{"formula": "gas-phase atomization of SiO to Si + O", "xc": "PBE0-D3(BJ)//ωB97X-D3(BJ)", "remark": "not checked against measurements", "bond dissociation energy at 0 K [eV]": 7.83}
{"formula": "amorphous indium-gallium oxide (1:1 In:Ga)", "case": "In atom (neighbours O at 2.07, 2.12, 2.15, 2.20 and 2.34 Å; nearest metal Ga at 2.93 Å; 2.23 Å from the defect) at an O vacancy (charge +1; the missing O was bonded to 3 In and 1 Ga; nearest metals In at 2.1 Å, In at 2.2 Å, In at 2.5 Å, Ga at 3.2 Å and Ga at 3.2 Å)", "xc": "HSE06 on r2SCAN geometries", "remark": "not checked against measurements; a learned potential made the glass; this method's Ga and In couplings were 30 to 70% too small in two measured radicals; the isotropic part lacks core polarization; this form is never the stable one in HSE06", "isotropic hyperfine constant A_iso of ¹¹⁵In [MHz]": 829, "smallest-magnitude principal value of the ¹¹⁵In hyperfine tensor [MHz]": 799, "principal ¹¹⁵In hyperfine coupling constant of intermediate magnitude [MHz]": 802, "principal value of A(¹¹⁵In) with the largest magnitude [MHz]": 885}